Calculated properties

* As3 O12 Sb1 Sc4 (R3m): HSE06 ρ_calc 4.075 g/cm^3, average nearest-neighbor distance 1.878 Å, lattice constant a 11.53 Å, unit-cell edge length c 7.632 Å, mean nearest-neighbour (NN) distance of arsenic for a coordination number of 3 1.800 Å, mean nearest-neighbour (NN) distance of antimony for a coordination number of 3 1.989 Å
* FeCu4Se4 (I-42m): r²SCAN ρ_calc 6.020 g/cm^3, average nearest-neighbor distance 2.398 Å, lattice constant a 5.563 Å, unit-cell edge length c 11.16 Å, mean nearest-neighbour (NN) distance of selenium for a coordination number of 5 2.415 Å
* Br4 I2 K1 Rb1 Te1 (Cm): HSE06 ρ_calc 3.790 g/cm^3, average nearest-neighbor distance 2.938 Å, mean nearest-neighbour (NN) distance of potassium for a coordination number of 5 3.526 Å, mean nearest-neighbour (NN) distance of rubidium for a coordination number of 5 3.614 Å
* Al1 Cu1 In1 (Ima2): r²SCAN ρ_calc 6.681 g/cm^3, average nearest-neighbor distance 2.626 Å, lattice constant a 5.118 Å, b lattice parameter 6.379 Å, unit-cell edge length c 6.253 Å, mean nearest-neighbour (NN) distance of aluminum for a coordination number of 15 3.074 Å
* Be1 Hg2 Te5 Zn2 (P1): HSE06 ρ_calc 6.590 g/cm^3, average nearest-neighbor distance 2.589 Å, lattice constant a 6.208 Å, b lattice parameter 7.573 Å, unit-cell edge length c 7.589 Å, mean nearest-neighbour (NN) distance of zinc for a coordination number of 4 2.667 Å
* Ag1 Ba2 Cu1 F12 (C2/m): r²SCAN ρ_calc 4.932 g/cm^3, average nearest-neighbor distance 2.007 Å, lattice constant a 10.31 Å, b lattice parameter 7.479 Å, unit-cell edge length c 6.427 Å, angle β between the conventional lattice vectors a and c 113.7 degrees
* Cr1 Ir5 Zn3 (Imm2): r²SCAN ρ_calc 16.08 g/cm^3, average nearest-neighbor distance 2.633 Å, lattice constant a 3.787 Å, b lattice parameter 8.283 Å, unit-cell edge length c 7.963 Å, mean nearest-neighbour (NN) distance of iridium for a coordination number of 12 2.700 Å
* Ca2 Ge2 P2 Pd1 Rh3 (C2): r²SCAN ρ_calc 6.880 g/cm^3, average nearest-neighbor distance 2.535 Å, lattice constant a 5.788 Å, b lattice parameter 10.11 Å, unit-cell edge length c 5.797 Å, angle β between the conventional lattice vectors a and c 90.40 degrees
* As1 Pt10 Sb1 Sc2 (I4/mmm): r²SCAN ρ_calc 15.81 g/cm^3, average nearest-neighbor distance 2.653 Å, lattice constant a 5.693 Å, unit-cell edge length c 14.51 Å, mean nearest-neighbour (NN) distance of antimony for a coordination number of 8 2.639 Å, mean nearest-neighbour (NN) distance of arsenic for a coordination number of 8 2.584 Å
* Ge1 O6 Si1 Sn2 (C2/m): rev-vdW-DF2 ρ_calc 5.989 g/cm^3, average nearest-neighbor distance 1.948 Å, lattice constant a 11.47 Å, b lattice parameter 2.857 Å, unit-cell edge length c 7.345 Å, angle β between the conventional lattice vectors a and c 90.86 degrees
* SnGeS2Se2 (P222): r2SCAN+D3(BJ) ρ_calc 3.909 g/cm^3, average nearest-neighbor distance 2.333 Å, lattice constant a 6.155 Å, b lattice parameter 6.272 Å, unit-cell edge length c 9.098 Å, mean nearest-neighbour (NN) distance of tin for a coordination number of 4 2.478 Å
* Ba1 Ca1 Sn2 Zn2 (Imm2): GGA-PBEsol ρ_calc 5.488 g/cm^3, average nearest-neighbor distance 2.900 Å, lattice constant a 4.611 Å, b lattice parameter 18.00 Å, unit-cell edge length c 7.954 Å, mean nearest-neighbour (NN) distance of barium for a coordination number of 12 3.493 Å
* Co1 Mn2 O1 S5 (Cm): r2SCAN+rVV10 ρ_calc 3.792 g/cm^3, average nearest-neighbor distance 2.142 Å, lattice constant a 14.64 Å, b lattice parameter 3.195 Å, unit-cell edge length c 6.830 Å, angle β between the conventional lattice vectors a and c 108.8 degrees
* Al3 B1 Ga1 In1 P6 (Cm): HSE06 ρ_calc 3.261 g/cm^3, average nearest-neighbor distance 2.249 Å, lattice constant a 19.91 Å, b lattice parameter 3.779 Å, unit-cell edge length c 6.254 Å, angle β between the conventional lattice vectors a and c 90.20 degrees
* Li1 S2 Y1 (R-3m): r²SCAN ρ_calc 3.252 g/cm^3, average nearest-neighbor distance 2.734 Å, mean nearest-neighbour (NN) distance of lithium for a coordination number of 6 2.735 Å
* Ge3 Hf8 Ni1 (P422): r²SCAN ρ_calc 12.54 g/cm^3, average nearest-neighbor distance 2.727 Å, lattice constant a 6.548 Å, unit-cell edge length c 5.266 Å, mean nearest-neighbour (NN) distance of germanium for a coordination number of 10 2.774 Å, mean nearest-neighbour (NN) distance of nickel for a coordination number of 10 2.746 Å